Relaxed structures from a DFT study of C on Si's site next to C on Si's site in SiC (P63mc)

They can include metastable forms and reference structures, such as a clean host or a free molecule. Learned potentials proposed many of the starting structures, and made any amorphous part.

A periodic cell (C202Si198, charge +1, net moment 1 μB), relaxed in DD-r2SCAN (15.1% exact exchange):
400
Lattice="15.3472 0 0 -7.6736 13.291 0 0 0 20.0951" pbc="T T T"
Si 9.207 -0.001 0.001
Si -1.532 2.656 -0.001
Si 1.535 2.656 0.001
Si 4.603 2.656 0
Si 7.672 2.657 0
Si 10.743 2.657 0.001
Si -3.069 5.317 0
Si 0 5.316 0.002
Si 3.069 5.317 0.003
Si 6.138 5.317 0
Si -1.536 7.976 -0.001
Si 1.534 7.976 0.003
Si 4.605 7.977 0.001
Si -0.002 10.634 0.001
Si 3.07 10.633 0.001
Si 4.607 13.289 -0.001
C -1.532 2.654 1.887
C 1.535 2.653 1.89
C 4.602 2.654 1.889
C 7.671 2.655 1.886
C 10.743 2.655 1.886
C 0 5.313 1.888
C 3.069 5.314 1.89
C 6.137 5.314 1.887
C 9.207 5.314 1.884
C 12.277 5.314 1.885
C -1.537 7.973 1.886
C 1.533 7.975 1.888
C 4.604 7.975 1.888
C 7.673 7.971 1.88
C 10.742 7.972 1.879
C -3.071 10.631 1.881
C -0.003 10.634 1.889
C 3.069 10.633 1.888
C 6.138 10.634 1.884
C 9.207 10.63 1.88
C -7.673 13.289 1.884
C -4.605 13.287 1.883
C -1.538 13.289 1.886
C 1.532 13.289 1.889
C 4.607 13.288 1.888
Si 0.001 1.766 2.519
Si 3.069 1.765 2.518
Si 6.136 1.768 2.516
Si 9.207 1.77 2.514
Si 12.278 1.77 2.514
Si -1.535 4.427 2.514
Si 1.535 4.425 2.517
Si 4.603 4.426 2.517
Si 7.672 4.428 2.512
Si 10.742 4.428 2.512
Si -3.072 7.086 2.513
Si -0.001 7.086 2.514
Si 3.069 7.088 2.515
Si 6.139 7.087 2.514
Si 9.207 7.086 2.51
Si -4.605 9.742 2.507
Si -1.538 9.745 2.515
Si 1.532 9.748 2.516
Si 4.605 9.748 2.516
Si 7.67 9.742 2.506
Si -6.14 12.402 2.51
Si -3.071 12.4 2.514
Si -0.005 12.405 2.519
Si 3.069 12.405 2.516
Si 6.143 12.404 2.519
C 0.004 1.762 4.418
C 3.069 1.756 4.419
C 6.134 1.767 4.413
C 9.206 1.77 4.406
C 12.279 1.769 4.407
C -1.535 4.424 4.407
C 1.536 4.42 4.413
C 4.601 4.421 4.413
C 7.671 4.426 4.405
C 10.742 4.426 4.404
C -3.074 7.085 4.408
C -0.001 7.084 4.406
C 3.068 7.087 4.407
C 6.138 7.084 4.408
C 9.206 7.084 4.404
C -4.607 9.739 4.398
C -1.541 9.743 4.41
C 1.531 9.749 4.41
C 4.606 9.749 4.411
C 7.667 9.738 4.394
C -6.139 12.396 4.403
C -3.073 12.396 4.411
C -0.01 12.407 4.418
C 3.069 12.406 4.41
C 6.148 12.405 4.42
Si 6.124 0 5.041
Si 9.205 0 5.03
Si 12.281 -0.001 5.03
Si 1.538 2.646 5.036
Si 4.6 2.647 5.035
Si 7.672 2.655 5.025
Si 10.743 2.655 5.024
Si 13.813 2.652 5.028
Si 0 5.31 5.026
Si 3.069 5.315 5.026
Si 6.138 5.311 5.026
Si 9.207 5.311 5.022
Si 12.276 5.311 5.025
Si -1.538 7.969 5.025
Si 1.532 7.974 5.025
Si 4.604 7.974 5.025
Si 7.674 7.971 5.027
Si 10.736 7.97 5.029
Si -3.079 10.624 5.031
Si -0.008 10.632 5.031
Si 3.068 10.634 5.029
Si 6.145 10.631 5.033
Si 9.2 10.619 5.001
Si -7.66 13.284 5.048
Si -4.607 13.269 5.031
C 6.107 0.004 6.948
C 9.2 0.001 6.917
C 12.287 -0.001 6.917
C -1.528 2.647 6.916
C 1.547 2.64 6.935
C 4.592 2.641 6.935
C 7.668 2.653 6.912
C 10.743 2.653 6.91
C 0.004 5.306 6.913
C 3.069 5.319 6.912
C 6.136 5.309 6.914
C 9.206 5.309 6.908
C 12.276 5.309 6.912
C -1.536 7.965 6.911
C 1.531 7.976 6.911
C 4.603 7.976 6.911
C 7.675 7.971 6.92
C 10.731 7.972 6.922
C -3.09 10.621 6.926
C -0.015 10.636 6.919
C 3.069 10.636 6.916
C 6.152 10.633 6.927
C 9.191 10.609 6.866
C -4.61 13.243 6.933
C -7.64 13.279 6.965
Si 7.658 0.884 7.544
Si 10.745 0.882 7.539
Si 13.833 0.874 7.547
Si 0.006 3.532 7.537
Si 6.135 3.536 7.536
Si 9.207 3.538 7.536
Si 12.28 3.536 7.537
Si 3.07 3.555 7.541
Si -1.534 6.193 7.536
Si 1.533 6.205 7.537
Si 4.605 6.205 7.537
Si 7.675 6.199 7.536
Si 10.737 6.198 7.536
Si -3.072 8.844 7.541
Si -0.007 8.86 7.538
Si 3.068 8.863 7.538
Si 6.139 8.857 7.541
Si -1.562 11.513 7.547
Si 1.528 11.519 7.539
Si 4.614 11.517 7.54
Si 1.593 0.87 7.577
Si 4.545 0.867 7.572
Si 9.2 8.879 7.555
Si -4.662 11.458 7.554
Si 7.712 11.486 7.567
C 13.893 0.846 9.434
C 7.623 0.881 9.434
C 10.751 0.878 9.43
C 0.019 3.517 9.429
C 6.132 3.532 9.429
C 9.206 3.537 9.428
C 12.288 3.53 9.429
C 3.073 3.571 9.435
C -1.528 6.185 9.427
C 1.533 6.21 9.429
C 4.607 6.211 9.428
C 7.684 6.216 9.426
C 10.729 6.214 9.426
C -3.06 8.827 9.429
C -0.008 8.865 9.428
C 3.069 8.865 9.428
C 6.138 8.859 9.429
C -4.822 11.143 9.425
C -1.605 11.519 9.435
C 1.524 11.52 9.43
C 4.644 11.516 9.428
C 1.77 0.819 9.54
C 4.391 0.824 9.536
C 9.194 9.008 9.484
C 7.866 11.405 9.491
Si 10.747 2.652 10.05
Si 9.208 5.314 10.049
Si 12.275 5.315 10.048
Si 1.532 7.986 10.049
Si -0.024 10.636 10.049
Si 3.08 10.637 10.048
C 9.201 10.582 10.039
Si 4.634 13.282 10.05
Si -1.517 2.636 10.053
Si 1.564 2.695 10.077
Si 4.585 2.704 10.076
Si 7.671 2.654 10.054
Si 0.008 5.311 10.052
Si 3.071 5.345 10.054
Si 6.14 5.33 10.051
Si -4.619 7.999 10.051
Si -1.528 7.96 10.051
Si 4.604 7.984 10.05
Si 7.676 8.003 10.055
Si -3.127 10.586 10.064
Si 6.192 10.62 10.054
Si -7.566 13.229 10.078
Si -1.595 13.278 10.078
Si 1.522 13.289 10.05
C 3.083 0.437 10.204
C 3.079 0.063 11.681
C -6.131 10.628 11.705
C 0.001 0.007 11.93
C 6.147 0.012 11.937
C 9.208 0.005 11.931
C 12.285 0.003 11.93
C -1.53 2.658 11.932
C 1.535 2.678 11.938
C 4.611 2.68 11.939
C 7.676 2.664 11.934
C 10.746 2.659 11.932
C -3.069 5.317 11.93
C 0 5.322 11.933
C 3.07 5.328 11.936
C 6.143 5.326 11.932
C 9.21 5.317 11.93
C -4.603 7.972 11.925
C -1.536 7.978 11.931
C 1.533 7.982 11.932
C 4.604 7.981 11.932
C 7.675 7.977 11.929
C -3.076 10.64 11.925
C -0.006 10.639 11.929
C 3.072 10.639 11.929
C 6.142 10.636 11.926
Si -6.128 12.403 12.431
Si 3.072 1.825 12.55
Si -4.621 9.752 12.504
Si 7.69 9.76 12.506
Si -3.067 12.427 12.493
Si -0.001 1.779 12.561
Si 6.148 1.785 12.567
Si 9.212 1.776 12.564
Si 12.28 1.774 12.562
Si -1.535 4.434 12.561
Si 7.677 4.437 12.564
Si 10.744 4.431 12.562
Si 1.533 4.454 12.572
Si 4.61 4.456 12.571
Si -3.069 7.09 12.558
Si -0.001 7.097 12.563
Si 3.069 7.102 12.566
Si 6.14 7.1 12.562
Si 9.209 7.089 12.556
Si -1.536 9.751 12.559
Si 1.535 9.754 12.558
Si 4.606 9.752 12.559
Si 0.006 12.407 12.563
Si 3.073 12.41 12.558
Si 6.14 12.404 12.556
C 0.003 1.777 14.442
C 3.071 1.768 14.426
C 6.141 1.78 14.447
C 12.28 1.775 14.449
C -1.533 4.433 14.449
C 10.744 4.432 14.45
C -3.069 7.092 14.445
C 6.14 7.096 14.448
C 9.209 7.089 14.442
C -4.617 9.754 14.405
C -1.538 9.753 14.443
C 1.534 9.753 14.447
C 4.608 9.752 14.446
C 7.69 9.761 14.409
C -6.114 12.402 14.357
C -3.083 12.422 14.395
C -0.001 12.409 14.447
C 3.071 12.409 14.447
C 6.143 12.409 14.439
C 9.209 1.776 14.451
C 1.537 4.437 14.454
C 4.605 4.439 14.453
C 7.674 4.435 14.451
C 0 7.093 14.451
C 3.07 7.096 14.452
Si -6.132 10.641 15.038
Si -3.08 10.641 15.037
Si -7.66 13.288 15.036
Si -4.605 13.288 15.043
Si 6.134 0.005 15.055
Si 9.21 0.003 15.072
Si 12.281 0.003 15.069
Si -1.534 2.661 15.071
Si 1.533 2.663 15.066
Si 4.609 2.664 15.067
Si 7.677 2.664 15.074
Si 10.745 2.661 15.073
Si -3.069 5.32 15.071
Si -0.002 5.322 15.075
Si 3.07 5.326 15.078
Si 6.142 5.325 15.075
Si 9.21 5.32 15.071
Si -4.607 7.981 15.054
Si -1.537 7.979 15.07
Si 1.534 7.981 15.074
Si 4.606 7.981 15.073
Si 7.679 7.985 15.056
Si -0.001 10.637 15.07
Si 3.071 10.637 15.07
Si 6.148 10.637 15.055
C 3.067 0.001 16.93
C 6.133 0 16.94
C 1.538 2.66 16.948
C 4.601 2.66 16.948
C -4.604 7.982 16.94
C 7.675 7.982 16.942
C -6.137 10.641 16.928
C -3.074 10.639 16.929
C 6.144 10.634 16.942
C -7.663 13.289 16.929
C 9.209 0.001 16.954
C 12.28 0.001 16.951
C -1.532 2.659 16.953
C 7.673 2.66 16.955
C 10.744 2.659 16.956
C -3.068 5.319 16.954
C 0.001 5.319 16.957
C 3.07 5.32 16.958
C 6.139 5.32 16.956
C 9.209 5.319 16.953
C -1.535 7.978 16.952
C 1.535 7.978 16.957
C 4.605 7.978 16.955
C -0.001 10.635 16.952
C 3.07 10.635 16.953
Si 1.536 0.886 17.573
Si 4.601 0.886 17.573
Si 7.672 0.886 17.58
Si 10.745 0.887 17.585
Si 13.818 0.884 17.573
Si 0.002 3.546 17.583
Si 3.07 3.547 17.584
Si 6.139 3.547 17.583
Si 9.209 3.546 17.585
Si 12.279 3.545 17.585
Si -1.535 6.206 17.585
Si 1.535 6.206 17.588
Si 4.605 6.207 17.587
Si 7.675 6.208 17.58
Si 10.744 6.207 17.578
Si -3.07 8.866 17.572
Si -0.001 8.863 17.585
Si 3.07 8.864 17.586
Si 6.141 8.864 17.579
Si 9.209 8.867 17.569
Si -4.605 11.522 17.568
Si -1.538 11.52 17.573
Si 1.535 11.52 17.584
Si 4.607 11.519 17.579
Si 7.677 11.52 17.57
C 1.536 0.885 19.466
C 4.602 0.885 19.466
C 7.671 0.884 19.471
C 10.744 0.884 19.475
C 13.816 0.884 19.467
C 0.002 3.543 19.474
C 3.069 3.544 19.475
C 6.137 3.544 19.474
C 9.208 3.544 19.475
C 12.279 3.543 19.475
C -1.534 6.203 19.475
C 1.535 6.203 19.477
C 4.604 6.204 19.477
C 7.673 6.204 19.47
C 10.743 6.204 19.469
C -3.07 8.863 19.465
C -0.001 8.862 19.475
C 3.069 8.862 19.476
C 6.139 8.862 19.47
C 9.208 8.863 19.463
C -4.605 11.52 19.462
C -1.537 11.519 19.467
C 1.534 11.518 19.475
C 4.605 11.518 19.47
C 7.675 11.52 19.464
Si 9.208 5.317 20.093
Si -4.605 7.976 20.088
Si 7.674 7.976 20.09
Si -6.139 10.633 20.087
Si -3.071 10.633 20.089
Si 6.14 10.634 20.092
Si -7.672 13.29 20.091
Si -4.605 13.289 20.09
Si -1.537 13.29 20.092

A periodic cell (C202Si198), relaxed in DD-r2SCAN (15.1% exact exchange):
400
Lattice="15.3472 0 0 -7.6736 13.291 0 0 0 20.0951" pbc="T T T"
Si 9.207 0 0
Si 12.279 -0.001 -0.001
Si -1.533 2.657 -0.001
Si 1.535 2.657 -0.001
Si 4.603 2.657 -0.002
Si 7.672 2.658 -0.002
Si 10.743 2.658 0
Si -3.07 5.318 0
Si 0 5.316 0.001
Si 3.069 5.315 0.002
Si 6.138 5.317 0
Si 9.208 5.318 -0.002
Si -1.536 7.976 0.001
Si 1.535 7.975 0.003
Si 4.605 7.975 0.002
Si 7.674 7.976 -0.002
Si -0.002 10.633 0.001
Si 3.07 10.633 0.001
Si 6.14 10.634 -0.001
C 0 0 1.883
C 3.069 0 1.882
C 6.137 0 1.884
C 9.207 0 1.886
C 12.279 -0.001 1.886
C -1.533 2.657 1.886
C 1.534 2.656 1.887
C 4.603 2.657 1.885
C 7.672 2.658 1.885
C 10.743 2.658 1.885
C -3.07 5.318 1.886
C 0 5.315 1.888
C 3.07 5.315 1.89
C 6.138 5.317 1.888
C 9.208 5.318 1.885
C -4.605 7.976 1.884
C -1.536 7.976 1.888
C 1.535 7.975 1.888
C 4.606 7.975 1.889
C 7.674 7.976 1.885
C -6.139 10.633 1.882
C -3.07 10.634 1.883
C -0.002 10.634 1.888
C 3.071 10.633 1.888
C 6.141 10.634 1.887
Si 0.001 1.769 2.519
Si 3.069 1.771 2.516
Si 6.137 1.771 2.516
Si 9.208 1.772 2.514
Si 12.278 1.772 2.514
Si -1.535 4.43 2.516
Si 1.535 4.427 2.519
Si 4.605 4.428 2.519
Si 7.674 4.43 2.514
Si 10.743 4.431 2.514
Si -3.072 7.09 2.517
Si -0.001 7.089 2.517
Si 3.07 7.088 2.517
Si 6.142 7.089 2.519
Si 9.209 7.091 2.516
Si -4.604 9.748 2.514
Si -1.538 9.749 2.52
Si 1.534 9.748 2.517
Si 4.607 9.749 2.519
Si 7.675 9.748 2.516
Si -6.14 12.406 2.512
Si -3.07 12.404 2.514
Si -0.003 12.406 2.517
Si 3.07 12.406 2.516
Si 6.142 12.406 2.519
C 0.001 1.767 4.415
C 3.069 1.768 4.409
C 6.137 1.77 4.408
C 9.208 1.772 4.404
C 12.278 1.772 4.405
C -1.536 4.429 4.408
C 1.535 4.424 4.413
C 4.606 4.425 4.414
C 7.674 4.43 4.405
C 10.743 4.431 4.404
C -3.074 7.091 4.411
C -0.002 7.088 4.409
C 3.071 7.088 4.409
C 6.145 7.09 4.414
C 9.209 7.091 4.408
C -4.604 9.749 4.406
C 1.534 9.748 4.409
C 7.678 9.749 4.409
C -1.542 9.751 4.416
C 4.61 9.75 4.413
C -6.139 12.405 4.401
C -3.071 12.404 4.406
C -0.005 12.407 4.411
C 3.07 12.407 4.408
C 6.144 12.407 4.415
Si 6.131 0.001 5.036
Si 9.206 0.001 5.028
Si 12.28 0.001 5.029
Si 1.536 2.648 5.039
Si 4.603 2.649 5.039
Si -1.535 2.656 5.029
Si 7.673 2.658 5.026
Si 10.743 2.659 5.025
Si 0 5.314 5.03
Si 3.07 5.313 5.03
Si 6.141 5.315 5.032
Si 9.209 5.317 5.026
Si 12.276 5.317 5.028
Si -4.609 7.981 5.036
Si -1.538 7.976 5.031
Si 1.535 7.975 5.028
Si 4.607 7.976 5.03
Si 7.681 7.981 5.039
Si -6.135 10.638 5.025
Si -3.08 10.639 5.043
Si -0.003 10.635 5.031
Si 3.072 10.635 5.03
Si 6.148 10.637 5.039
Si -7.666 13.286 5.045
Si -4.606 13.285 5.025
C 6.122 0.001 6.927
C 9.204 0.002 6.914
C 12.283 0.001 6.914
C 1.539 2.64 6.931
C 4.599 2.639 6.932
C -1.533 2.653 6.914
C 7.672 2.657 6.91
C 10.742 2.659 6.91
C 0 5.311 6.915
C 3.071 5.313 6.914
C 6.142 5.314 6.918
C 9.209 5.319 6.91
C 12.274 5.319 6.914
C -4.613 7.989 6.927
C -1.539 7.978 6.916
C 1.535 7.974 6.912
C 4.608 7.975 6.914
C 7.688 7.989 6.932
C -6.129 10.645 6.902
C -3.091 10.645 6.941
C -0.005 10.635 6.916
C 3.074 10.636 6.915
C 6.157 10.638 6.931
C -7.656 13.281 6.945
C -4.61 13.276 6.902
Si 7.661 0.885 7.541
Si 10.744 0.886 7.539
Si 13.826 0.878 7.544
Si 0.005 3.533 7.542
Si 3.069 3.54 7.547
Si 6.134 3.534 7.542
Si 9.206 3.545 7.537
Si 12.278 3.544 7.539
Si -1.536 6.202 7.54
Si 1.535 6.2 7.54
Si 4.606 6.202 7.541
Si 7.68 6.211 7.542
Si 10.738 6.214 7.541
Si -3.074 8.87 7.548
Si -0.001 8.861 7.54
Si 3.072 8.861 7.54
Si 6.143 8.863 7.547
Si -1.545 11.519 7.548
Si 1.534 11.52 7.54
Si 4.616 11.521 7.542
Si 1.57 0.861 7.58
Si 4.562 0.853 7.573
Si 9.216 8.914 7.573
Si -4.64 11.54 7.593
Si 7.713 11.501 7.58
C 7.631 0.881 9.429
C 10.746 0.883 9.429
C 13.865 0.856 9.431
C 0.021 3.51 9.43
C 3.068 3.544 9.433
C 6.118 3.515 9.43
C 9.203 3.547 9.428
C 12.281 3.543 9.429
C -1.534 6.202 9.429
C 1.536 6.2 9.429
C 4.605 6.202 9.429
C 7.689 6.235 9.43
C 10.727 6.242 9.429
C -3.077 8.888 9.433
C 0 8.861 9.429
C 3.073 8.861 9.429
C 6.139 8.862 9.433
C -1.562 11.512 9.433
C 1.536 11.518 9.429
C 4.644 11.518 9.43
C 4.411 0.749 9.495
C 1.703 0.78 9.507
C 9.23 9.097 9.495
C 7.85 11.426 9.507
C -4.754 11.605 9.546
Si 9.194 -0.001 10.048
Si -1.521 2.643 10.049
Si 7.664 2.653 10.049
Si 10.742 2.659 10.048
Si -3.076 5.33 10.048
Si 0.007 5.302 10.048
Si 6.138 5.317 10.048
Si 9.208 5.327 10.049
Si -1.539 7.984 10.049
Si 1.535 7.975 10.049
Si -0.011 10.632 10.049
Si 3.085 10.634 10.048
Si 4.625 13.287 10.049
Si 1.57 2.616 10.059
Si 4.56 2.606 10.055
Si 3.071 5.314 10.051
Si -4.617 8.039 10.056
Si 4.607 7.975 10.05
Si 7.697 8.039 10.055
Si 6.193 10.623 10.059
C -6.132 10.698 10.074
Si -3.126 10.665 10.062
Si -7.592 13.244 10.066
C -4.657 13.253 10.074
Si -1.597 13.27 10.056
C -6.14 10.645 11.724
C -4.615 13.287 11.724
C 9.204 0.001 11.931
C 12.279 0.001 11.931
C 15.343 0.003 11.932
C -1.535 2.657 11.931
C 1.533 2.659 11.932
C 4.602 2.654 11.929
C 7.672 2.658 11.931
C 10.742 2.659 11.932
C -3.072 5.32 11.931
C 0 5.314 11.931
C 3.069 5.317 11.932
C 6.14 5.316 11.929
C 9.208 5.318 11.931
C -4.604 7.978 11.93
C -1.535 7.976 11.93
C 1.535 7.974 11.932
C 4.604 7.975 11.932
C 7.676 7.979 11.929
C -3.068 10.632 11.929
C -0.001 10.633 11.93
C 3.072 10.634 11.93
C 6.137 10.634 11.932
C -1.538 13.289 11.93
Si 3.065 1.751 12.507
Si -4.622 9.761 12.503
Si 7.69 9.761 12.506
Si -6.128 12.399 12.463
Si -3.09 12.413 12.503
Si 0 1.772 12.555
Si 6.137 1.77 12.555
Si 9.206 1.773 12.56
Si 12.277 1.773 12.559
Si -1.536 4.431 12.557
Si 1.536 4.429 12.559
Si 4.603 4.428 12.555
Si 7.673 4.43 12.559
Si 10.742 4.432 12.56
Si -3.071 7.093 12.557
Si 0 7.088 12.557
Si 3.07 7.088 12.56
Si 6.14 7.091 12.555
Si 9.209 7.092 12.555
Si -1.536 9.748 12.556
Si 1.535 9.748 12.557
Si 4.606 9.746 12.558
Si -0.004 12.404 12.557
Si 3.068 12.406 12.557
Si 6.139 12.405 12.555
C -0.002 1.772 14.442
C 3.067 1.754 14.413
C 6.139 1.773 14.443
C 9.207 1.772 14.449
C 12.277 1.773 14.449
C -1.536 4.431 14.448
C 1.535 4.429 14.448
C 4.603 4.428 14.445
C 7.673 4.431 14.448
C 10.742 4.431 14.45
C -3.071 7.091 14.446
C -0.001 7.089 14.448
C 6.14 7.091 14.445
C 9.208 7.088 14.443
C -1.538 9.749 14.444
C 1.534 9.747 14.448
C 4.606 9.747 14.447
C -4.619 9.755 14.408
C 7.688 9.758 14.413
C -6.127 12.398 14.384
C -3.084 12.414 14.408
C -0.003 12.405 14.446
C 3.068 12.406 14.447
C 6.138 12.406 14.442
C 3.07 7.089 14.45
Si -6.136 10.639 15.046
Si -3.08 10.639 15.04
Si -7.666 13.287 15.043
Si -4.609 13.286 15.046
Si 6.131 0 15.053
Si 9.206 0 15.069
Si 12.278 0 15.068
Si -1.535 2.658 15.068
Si 1.537 2.652 15.055
Si 4.6 2.652 15.054
Si 7.672 2.659 15.068
Si 10.742 2.659 15.07
Si -3.07 5.318 15.069
Si 0 5.316 15.069
Si 3.069 5.315 15.069
Si 6.138 5.317 15.068
Si 9.207 5.317 15.068
Si -4.608 7.981 15.053
Si -1.536 7.976 15.068
Si 1.534 7.975 15.07
Si 4.605 7.975 15.069
Si 7.677 7.982 15.054
Si -0.002 10.633 15.068
Si 3.07 10.633 15.069
Si 6.145 10.634 15.055
C 1.537 2.656 16.944
C 4.6 2.656 16.943
C -4.605 7.98 16.942
C 7.673 7.98 16.943
C -6.139 10.637 16.936
C -3.074 10.636 16.934
C 6.142 10.632 16.944
C -7.668 13.288 16.935
C -4.608 13.289 16.936
C -1.54 13.289 16.942
C 9.207 -0.001 16.954
C 12.278 -0.001 16.952
C -1.534 2.658 16.952
C 7.672 2.658 16.953
C 10.742 2.659 16.955
C -3.069 5.318 16.954
C 0 5.317 16.954
C 3.069 5.316 16.954
C 6.137 5.317 16.952
C 9.207 5.318 16.953
C -1.535 7.976 16.953
C 1.534 7.975 16.955
C 4.604 7.975 16.954
C -0.001 10.633 16.952
C 3.069 10.633 16.954
Si 1.535 0.885 17.573
Si 4.6 0.884 17.572
Si 7.67 0.885 17.578
Si 10.743 0.886 17.583
Si 13.816 0.884 17.575
Si 0.002 3.543 17.579
Si 3.069 3.543 17.579
Si 6.136 3.544 17.578
Si 9.207 3.545 17.583
Si 12.278 3.545 17.583
Si -1.535 6.204 17.583
Si 1.535 6.203 17.584
Si 4.603 6.203 17.584
Si 7.673 6.206 17.578
Si 10.743 6.206 17.578
Si -3.071 8.864 17.574
Si -0.001 8.861 17.583
Si 3.07 8.861 17.584
Si 6.139 8.862 17.579
Si 9.208 8.865 17.572
Si -4.606 11.52 17.571
Si -1.538 11.518 17.574
Si 1.534 11.519 17.583
Si 4.606 11.518 17.579
Si 7.675 11.519 17.573
C 1.535 0.886 19.467
C 4.602 0.886 19.466
C 7.671 0.885 19.47
C 10.743 0.885 19.474
C 13.814 0.885 19.468
C 0.001 3.544 19.472
C 3.069 3.544 19.472
C 6.136 3.544 19.471
C 9.207 3.545 19.474
C 12.278 3.545 19.474
C -1.534 6.203 19.475
C 1.535 6.203 19.476
C 4.603 6.203 19.475
C 7.672 6.205 19.471
C 10.743 6.205 19.471
C -3.07 8.863 19.468
C 0 8.861 19.475
C 3.07 8.861 19.476
C 6.139 8.862 19.472
C 9.208 8.863 19.466
C -4.605 11.519 19.465
C -1.537 11.519 19.468
C 1.534 11.518 19.475
C 4.605 11.518 19.472
C 7.674 11.519 19.467
Si 0.001 0 20.092
Si 3.069 0 20.09
Si 6.137 -0.001 20.092
Si -4.605 7.977 20.092
Si -6.139 10.634 20.09
Si -3.071 10.634 20.091
